HSE06+D3 predicts that tetragonal Na₄SrBi₂ (space group I4₁/amd, #141) has a calculated minimum direct band gap of 0.84 eV, a volumetric mass density of 4.98 g/cm³ and an energy above the convex hull of competing phases of 58 meV atom⁻¹. r2SCAN+rVV10 gives the (121) surface of YAlSeS2 (space group Pnma) an ionisation energy of 6.02 eV. r2SCAN+rVV10 predicts that tetragonal CdGa₂GeN₄ (space group I4̄2m, #121) has a bulk modulus B of 184 GPa. r2SCAN+U gives rhombohedral HfVO₃ (space group R3̄, #148) a volumetric mass density of 7.78 g/cm³ and an energy above the convex hull of competing phases of 61 meV atom⁻¹. HSE06 gives cubic TaFeCoBe (space group F4̄3m, #216) a calculated minimum direct band gap of 1.19 eV. r2SCAN, of the electrons alone, at long wavelengths predicts that tetragonal Ba₃Hf₂O₇ (space group I4/mmm, #139) has a birefringence δ of 0.012 and a refr. index of 2.040. derived from Eliashberg theory (on r2SCAN's linear response, with PBEsol's spin-orbit correction) gives IrGe (space group Pnma) a clean-limit depairing current density of 39 MA/cm². r2SCAN+rVV10 gives the (100) surface of PbAuF5 (space group C2/c) (remark: perhaps lowered by a distortion) a surface energy γ of 0.24 J/m^2. AMSET without the carriers' screening of phonons (r2SCAN's bands fitted to HSE06's, with spin-orbit coupling) gives monoclinic Zn₂Sn₂As₃P (space group C2, #5) an AMSET thermopower at n = 10¹⁹ cm⁻³ and T = 600 K of -109 uV/K, an electron POP scattering rate at 600 K (undoped crystal) of 9.9 per ps and a relative contribution of polar optical phonons to electron scattering in the pure crystal at 600 K of 91 %. r2SCAN predicts that cubic PdP₂ (space group Pa3̄, #205) has a magnetic moment of 0.00 μ_B/atom. r2SCAN+rVV10 gives orthorhombic SrPtSb₂ (space group Cmcm, #63) a magnetic moment of 0.00 μ_B/atom. r2SCAN+U predicts that orthorhombic Mn₂PdO₆ (space group Pnnm, #58) has a volumetric mass density of 5.98 g/cm³ and an energy above the convex hull of competing phases of 16 meV atom⁻¹.